Relaxed structures from a DFT study of an ordered alloy with Al on 1 of 16 Mo sites in Mo (Im-3m); neutral Mo15Al cell of symmetry Pm-3m, in tension along [100]

They can include metastable forms, forms that only their symmetry keeps from distorting, and reference structures, such as a clean host or a free molecule. Many lattices were held, and may come from another functional.

The crystal with its guest (Mo15Al), relaxed in r2SCAN with the lattice free:
{"group": "Pm-3m", "cell": {"a": 6.292}, "sites": [["Al", "1a", 0, 0, 0], ["Mo", "1b", 0.5, 0.5, 0.5], ["Mo", "3c", 0, 0.5, 0.5], ["Mo", "3d", 0, 0, 0.5], ["Mo", "8g", 0.2519, 0.2519, 0.2519]]}

The crystal with its guest (Mo15Al), relaxed in r2SCAN with its tensile strain held at 1% and its other strains free:
{"group": "P4/mmm", "cell": {"a": 6.275, "c": 6.355}, "sites": [["Al", "1a", 0, 0, 0], ["Mo", "1b", 0, 0, 0.5], ["Mo", "1c", 0.5, 0.5, 0], ["Mo", "1d", 0.5, 0.5, 0.5], ["Mo", "2e", 0, 0.5, 0.5], ["Mo", "2f", 0, 0.5, 0], ["Mo", "8r", 0.2519, 0.2519, 0.2521]]}

The crystal with its guest (Mo15Al), relaxed in r2SCAN with its tensile strain held at 2.5% and its other strains free:
{"group": "P4/mmm", "cell": {"a": 6.25, "c": 6.449}, "sites": [["Al", "1a", 0, 0, 0], ["Mo", "1b", 0, 0, 0.5], ["Mo", "1c", 0.5, 0.5, 0], ["Mo", "1d", 0.5, 0.5, 0.5], ["Mo", "2e", 0, 0.5, 0.5], ["Mo", "2f", 0, 0.5, 0], ["Mo", "8r", 0.2518, 0.2518, 0.2524]]}

The crystal with its guest (Mo15Al), relaxed in r2SCAN with its tensile strain held at 5% and its other strains free:
{"group": "P4/mmm", "cell": {"a": 6.209, "c": 6.606}, "sites": [["Al", "1a", 0, 0, 0], ["Mo", "1b", 0, 0, 0.5], ["Mo", "1c", 0.5, 0.5, 0], ["Mo", "1d", 0.5, 0.5, 0.5], ["Mo", "2e", 0, 0.5, 0.5], ["Mo", "2f", 0, 0.5, 0], ["Mo", "8r", 0.2517, 0.2517, 0.253]]}

The crystal with its guest (Mo15Al), relaxed in r2SCAN with its tensile strain held at 7.5% and its other strains free:
{"group": "P4/mmm", "cell": {"a": 6.167, "c": 6.764}, "sites": [["Al", "1a", 0, 0, 0], ["Mo", "1b", 0, 0, 0.5], ["Mo", "1c", 0.5, 0.5, 0], ["Mo", "1d", 0.5, 0.5, 0.5], ["Mo", "2e", 0, 0.5, 0.5], ["Mo", "2f", 0, 0.5, 0], ["Mo", "8r", 0.2514, 0.2514, 0.2535]]}

The crystal with its guest (Mo15Al), relaxed in r2SCAN with its tensile strain held at 10% and its other strains free:
{"group": "P4/mmm", "cell": {"a": 6.123, "c": 6.921}, "sites": [["Al", "1a", 0, 0, 0], ["Mo", "1b", 0, 0, 0.5], ["Mo", "1c", 0.5, 0.5, 0], ["Mo", "1d", 0.5, 0.5, 0.5], ["Mo", "2e", 0, 0.5, 0.5], ["Mo", "2f", 0, 0.5, 0], ["Mo", "8r", 0.2511, 0.2511, 0.2539]]}

The crystal with its guest (Mo15Al), relaxed in r2SCAN with its tensile strain held at 12.5% and its other strains free:
{"group": "P4/mmm", "cell": {"a": 6.073, "c": 7.078}, "sites": [["Al", "1a", 0, 0, 0], ["Mo", "1b", 0, 0, 0.5], ["Mo", "1c", 0.5, 0.5, 0], ["Mo", "1d", 0.5, 0.5, 0.5], ["Mo", "2e", 0, 0.5, 0.5], ["Mo", "2f", 0, 0.5, 0], ["Mo", "8r", 0.2506, 0.2506, 0.2546]]}

The crystal with its guest (Mo15Al), relaxed in r2SCAN with its tensile strain held at 15% and its other strains free:
{"group": "P4/mmm", "cell": {"a": 6.016, "c": 7.235}, "sites": [["Al", "1a", 0, 0, 0], ["Mo", "1b", 0, 0, 0.5], ["Mo", "1c", 0.5, 0.5, 0], ["Mo", "1d", 0.5, 0.5, 0.5], ["Mo", "2e", 0, 0.5, 0.5], ["Mo", "2f", 0, 0.5, 0], ["Mo", "8r", 0.2498, 0.2498, 0.2554]]}

The crystal with its guest (Mo15Al), relaxed in r2SCAN with its tensile strain held at 17.5% and its other strains free:
{"group": "P4/mmm", "cell": {"a": 5.95, "c": 7.393}, "sites": [["Al", "1a", 0, 0, 0], ["Mo", "1b", 0, 0, 0.5], ["Mo", "1c", 0.5, 0.5, 0], ["Mo", "1d", 0.5, 0.5, 0.5], ["Mo", "2e", 0, 0.5, 0.5], ["Mo", "2f", 0, 0.5, 0], ["Mo", "8r", 0.25, 0.25, 0.2542]]}

The crystal with its guest (Mo15Al), relaxed in r2SCAN with its tensile strain held at 13.55% and its other strains free:
{"group": "P4/mmm", "cell": {"a": 6.049, "c": 7.144}, "sites": [["Al", "1a", 0, 0, 0], ["Mo", "1b", 0, 0, 0.5], ["Mo", "1c", 0.5, 0.5, 0], ["Mo", "1d", 0.5, 0.5, 0.5], ["Mo", "2e", 0, 0.5, 0.5], ["Mo", "2f", 0, 0.5, 0], ["Mo", "8r", 0.2503, 0.2503, 0.2549]]}

The crystal with its guest (Mo15Al), relaxed in PBEsol with the lattice free:
{"group": "Pm-3m", "cell": {"a": 6.251}, "sites": [["Al", "1a", 0, 0, 0], ["Mo", "1b", 0.5, 0.5, 0.5], ["Mo", "3c", 0, 0.5, 0.5], ["Mo", "3d", 0, 0, 0.5], ["Mo", "8g", 0.2519, 0.2519, 0.2519]]}

The crystal with its guest (Mo15Al), relaxed in PBEsol with its tensile strain held at 1% and its other strains free:
{"group": "P4/mmm", "cell": {"a": 6.234, "c": 6.314}, "sites": [["Al", "1a", 0, 0, 0], ["Mo", "1b", 0, 0, 0.5], ["Mo", "1c", 0.5, 0.5, 0], ["Mo", "1d", 0.5, 0.5, 0.5], ["Mo", "2e", 0, 0.5, 0.5], ["Mo", "2f", 0, 0.5, 0], ["Mo", "8r", 0.2519, 0.2519, 0.2521]]}

The crystal with its guest (Mo15Al), relaxed in PBEsol with its tensile strain held at 2.5% and its other strains free:
{"group": "P4/mmm", "cell": {"a": 6.208, "c": 6.408}, "sites": [["Al", "1a", 0, 0, 0], ["Mo", "1b", 0, 0, 0.5], ["Mo", "1c", 0.5, 0.5, 0], ["Mo", "1d", 0.5, 0.5, 0.5], ["Mo", "2e", 0, 0.5, 0.5], ["Mo", "2f", 0, 0.5, 0], ["Mo", "8r", 0.2518, 0.2518, 0.2524]]}

The crystal with its guest (Mo15Al), relaxed in PBEsol with its tensile strain held at 5% and its other strains free:
{"group": "P4/mmm", "cell": {"a": 6.167, "c": 6.564}, "sites": [["Al", "1a", 0, 0, 0], ["Mo", "1b", 0, 0, 0.5], ["Mo", "1c", 0.5, 0.5, 0], ["Mo", "1d", 0.5, 0.5, 0.5], ["Mo", "2e", 0, 0.5, 0.5], ["Mo", "2f", 0, 0.5, 0], ["Mo", "8r", 0.2516, 0.2516, 0.2529]]}

The crystal with its guest (Mo15Al), relaxed in PBEsol with its tensile strain held at 7.5% and its other strains free:
{"group": "P4/mmm", "cell": {"a": 6.124, "c": 6.72}, "sites": [["Al", "1a", 0, 0, 0], ["Mo", "1b", 0, 0, 0.5], ["Mo", "1c", 0.5, 0.5, 0], ["Mo", "1d", 0.5, 0.5, 0.5], ["Mo", "2e", 0, 0.5, 0.5], ["Mo", "2f", 0, 0.5, 0], ["Mo", "8r", 0.2514, 0.2514, 0.2534]]}

The crystal with its guest (Mo15Al), relaxed in PBEsol with its tensile strain held at 10% and its other strains free:
{"group": "P4/mmm", "cell": {"a": 6.079, "c": 6.877}, "sites": [["Al", "1a", 0, 0, 0], ["Mo", "1b", 0, 0, 0.5], ["Mo", "1c", 0.5, 0.5, 0], ["Mo", "1d", 0.5, 0.5, 0.5], ["Mo", "2e", 0, 0.5, 0.5], ["Mo", "2f", 0, 0.5, 0], ["Mo", "8r", 0.2511, 0.2511, 0.2538]]}

The crystal with its guest (Mo15Al), relaxed in PBEsol with its tensile strain held at 15% and its other strains free:
{"group": "P4/mmm", "cell": {"a": 5.967, "c": 7.189}, "sites": [["Al", "1a", 0, 0, 0], ["Mo", "1b", 0, 0, 0.5], ["Mo", "1c", 0.5, 0.5, 0], ["Mo", "1d", 0.5, 0.5, 0.5], ["Mo", "2e", 0, 0.5, 0.5], ["Mo", "2f", 0, 0.5, 0], ["Mo", "8r", 0.25, 0.25, 0.255]]}

The crystal with its guest (Mo15Al), relaxed in PBEsol with its tensile strain held at 12.5% and its other strains free:
{"group": "P4/mmm", "cell": {"a": 6.026, "c": 7.033}, "sites": [["Al", "1a", 0, 0, 0], ["Mo", "1b", 0, 0, 0.5], ["Mo", "1c", 0.5, 0.5, 0], ["Mo", "1d", 0.5, 0.5, 0.5], ["Mo", "2e", 0, 0.5, 0.5], ["Mo", "2f", 0, 0.5, 0], ["Mo", "8r", 0.2505, 0.2505, 0.2546]]}

The crystal with its guest (Mo15Al), relaxed in RPBE with the lattice free:
{"group": "Pm-3m", "cell": {"a": 6.342}, "sites": [["Al", "1a", 0, 0, 0], ["Mo", "1b", 0.5, 0.5, 0.5], ["Mo", "3c", 0, 0.5, 0.5], ["Mo", "3d", 0, 0, 0.5], ["Mo", "8g", 0.252, 0.252, 0.252]]}

The crystal with its guest (Mo15Al), relaxed in RPBE with its tensile strain held at 1% and its other strains free:
{"group": "P4/mmm", "cell": {"a": 6.324, "c": 6.405}, "sites": [["Al", "1a", 0, 0, 0], ["Mo", "1b", 0, 0, 0.5], ["Mo", "1c", 0.5, 0.5, 0], ["Mo", "1d", 0.5, 0.5, 0.5], ["Mo", "2e", 0, 0.5, 0.5], ["Mo", "2f", 0, 0.5, 0], ["Mo", "8r", 0.2519, 0.2519, 0.2522]]}

The crystal with its guest (Mo15Al), relaxed in RPBE with its tensile strain held at 2.5% and its other strains free:
{"group": "P4/mmm", "cell": {"a": 6.298, "c": 6.5}, "sites": [["Al", "1a", 0, 0, 0], ["Mo", "1b", 0, 0, 0.5], ["Mo", "1c", 0.5, 0.5, 0], ["Mo", "1d", 0.5, 0.5, 0.5], ["Mo", "2e", 0, 0.5, 0.5], ["Mo", "2f", 0, 0.5, 0], ["Mo", "8r", 0.2519, 0.2519, 0.2525]]}

The crystal with its guest (Mo15Al), relaxed in RPBE with its tensile strain held at 5% and its other strains free:
{"group": "P4/mmm", "cell": {"a": 6.257, "c": 6.659}, "sites": [["Al", "1a", 0, 0, 0], ["Mo", "1b", 0, 0, 0.5], ["Mo", "1c", 0.5, 0.5, 0], ["Mo", "1d", 0.5, 0.5, 0.5], ["Mo", "2e", 0, 0.5, 0.5], ["Mo", "2f", 0, 0.5, 0], ["Mo", "8r", 0.2517, 0.2517, 0.253]]}

The crystal with its guest (Mo15Al), relaxed in RPBE with its tensile strain held at 7.5% and its other strains free:
{"group": "P4/mmm", "cell": {"a": 6.214, "c": 6.817}, "sites": [["Al", "1a", 0, 0, 0], ["Mo", "1b", 0, 0, 0.5], ["Mo", "1c", 0.5, 0.5, 0], ["Mo", "1d", 0.5, 0.5, 0.5], ["Mo", "2e", 0, 0.5, 0.5], ["Mo", "2f", 0, 0.5, 0], ["Mo", "8r", 0.2514, 0.2514, 0.2535]]}

The crystal with its guest (Mo15Al), relaxed in RPBE with its tensile strain held at 10% and its other strains free:
{"group": "P4/mmm", "cell": {"a": 6.169, "c": 6.976}, "sites": [["Al", "1a", 0, 0, 0], ["Mo", "1b", 0, 0, 0.5], ["Mo", "1c", 0.5, 0.5, 0], ["Mo", "1d", 0.5, 0.5, 0.5], ["Mo", "2e", 0, 0.5, 0.5], ["Mo", "2f", 0, 0.5, 0], ["Mo", "8r", 0.2511, 0.2511, 0.254]]}

The crystal with its guest (Mo15Al), relaxed in RPBE with its tensile strain held at 15% and its other strains free:
{"group": "P4/mmm", "cell": {"a": 6.058, "c": 7.293}, "sites": [["Al", "1a", 0, 0, 0], ["Mo", "1b", 0, 0, 0.5], ["Mo", "1c", 0.5, 0.5, 0], ["Mo", "1d", 0.5, 0.5, 0.5], ["Mo", "2e", 0, 0.5, 0.5], ["Mo", "2f", 0, 0.5, 0], ["Mo", "8r", 0.25, 0.25, 0.2554]]}

The crystal with its guest (Mo15Al), relaxed in RPBE with its tensile strain held at 17.5% and its other strains free:
{"group": "P4/mmm", "cell": {"a": 5.987, "c": 7.451}, "sites": [["Al", "1a", 0, 0, 0], ["Mo", "1b", 0, 0, 0.5], ["Mo", "1c", 0.5, 0.5, 0], ["Mo", "1d", 0.5, 0.5, 0.5], ["Mo", "2e", 0, 0.5, 0.5], ["Mo", "2f", 0, 0.5, 0], ["Mo", "8r", 0.25, 0.25, 0.2539]]}

The crystal with its guest (Mo15Al), relaxed in RPBE with its tensile strain held at 12.5% and its other strains free:
{"group": "P4/mmm", "cell": {"a": 6.116, "c": 7.134}, "sites": [["Al", "1a", 0, 0, 0], ["Mo", "1b", 0, 0, 0.5], ["Mo", "1c", 0.5, 0.5, 0], ["Mo", "1d", 0.5, 0.5, 0.5], ["Mo", "2e", 0, 0.5, 0.5], ["Mo", "2f", 0, 0.5, 0], ["Mo", "8r", 0.2505, 0.2505, 0.2548]]}
